DFT results

rhombohedral Nb3WMo3 [R3m], +2% biaxial strain parallel to (0001) by DFT (PBEsol) → mean atomic volume 17.1 Å^3/atom
Mo3NbS5Se3 [P3m1] by rev-vdW-DF2 → ΔH_f -0.93 eV/atom
trigonal PdAu3Sn [P3m1], -2.25% biaxial strain parallel to (0001) by revTPSS → computed band gap 0.00 eV
L12 TiPd3, with the lattice vectors of FePd3 by DFT (PBE) → avg. NN distance r_NN 2.749 Å, ⟨d_NN⟩ (Ti site, 12-fold coordination) 2.749 Å
NbWS2Se2, atomically thin sheet, +1.5% in-plane biaxial strain by GFN1-xTB (tight binding) → electronic DOS in a window of about ±0.2 eV centered on the Fermi energy 0.799 states/eV per atom, E(ε) − E(0) 4.309 meV/atom, avg. in-plane σ_2D (tension > 0) 1.314 N/m
orthorhombic InGaSeTe [Fmmm], under uniaxial strain of +3.6% in the [100] direction by SevenNet-0 (machine-learned potential) → E(ε) − E(0) 5.537 meV/atom, uniaxial stress (+ tensile, − compressive) 1.691 GPa
cubic MgIn3 [Pm-3m] by DFT (PBEsol) → electronic DOS in a window of about ±0.2 eV centered on the Fermi energy 0.387 states/eV per atom, avg. Fermi velocity v_F 12.92 10⁵ m/s
monoclinic ordered Sn0.75Ge0.25O2 [C2/m], under biaxial strain of +4.5% in the (010) plane, other dimensions fixed by DFT (PBEsol) → E(ε) − E(0) 46.86 meV/atom, mean in-plane stress σ_∥ (positive = tensile) 13.01 GPa
cubic CoMgTi4O8 [F-43m] by DFT (PBEsol) (remark: doubtful) → computed band gap 0.00 eV
cubic TiNiSn [F-43m], with the lattice vectors of HfNiSn by WC → highest spin magnetic moment among all atomic sites 0.000 μ_B
ferroelectric orthorhombic ZrO2 by DFT (PBE) → ΔH_f -3.44 eV/atom [measured: ZrO2 (phase not stated): formation enthalpy -1090 kJ/mol (298 K)]
Sr2HfPbO6 [Fm-3m] by PBE0@PBE → computed minimum direct band gap 5.012 eV